Q: What does r²SCAN on PBEsol geometries give for O atoms randomly occupying interstitial sites in Ni$_3$Al [Pm$\bar{3}$m] (5.8 per 100 host sites, ferromagnetic initial configuration) (remark: any ferromagnetism of this host is weak, and may not be real; this functional tends to overestimate metals' moments)?
A: The mean size of an atom's magnetic moment is 0.24 μB and the largest size of an atom's magnetic moment is 0.70 μB.

Task: estimate the r²SCAN on PBEsol geometries result for randomly distributed Si_Cr substitutional defects in Cr$_3$Si [Pm$\bar{3}$n] (8% of Cr sites or 6.2 defects per 100 total sites, initial magnetic moments parallel) (remark: some moments ended antiparallel, which may not be the lowest order; this functional tends to overestimate metals' moments).
Answer: mean size of an atom's magnetic moment 0.10 μB and largest size of an atom's magnetic moment 1.06 μB

Q: What does LDA on PBEsol geometries give for randomly placed V atoms on Ni sites in NiSi [Pnma] (3.1 per 100 lattice sites, or 6% of the Ni sites, begun with parallel moments)?
A: The mean size of an atom's magnetic moment is 0.00 μB and the largest size of an atom's magnetic moment is 0.00 μB.

Q: What does r²SCAN on PBEsol geometries give for anti-site disordering in VSi$_2$ [P6$_2$22] (LRO parameter η = 0.50 (η = 1 perfectly ordered, η = 0 random), spins initialized parallel) (remark: the lattice partly rebuilt itself on relaxing; a cell changed shape, which a film might not allow; this functional tends to overestimate metals' moments)?
A: The mean size of an atom's magnetic moment is 0.02 μB and the largest size of an atom's magnetic moment is 0.86 μB.

Task: estimate the r²SCAN on PBEsol geometries result for antisite disorder in Al3Ti [I4/mmm] (D022 structure, long-range order parameter 0.75, where 1 is ordered and 0 random, begun with parallel moments) (remark: this functional tends to overestimate metals' moments; relaxed without spin).
Answer: mean size of an atom's magnetic moment 0.01 μB and largest size of an atom's magnetic moment 0.44 μB

Q: What does DFT-PBEsol give for anti-site disordering in Co$_2$Si [Pnma] (LRO parameter η = 0.91 (η = 1 perfectly ordered, η = 0 random), spins initialized parallel) (remark: any ferromagnetism of this host is weak, and may not be real)?
A: The mean size of an atom's magnetic moment is 0.27 μB and the largest size of an atom's magnetic moment is 1.75 μB.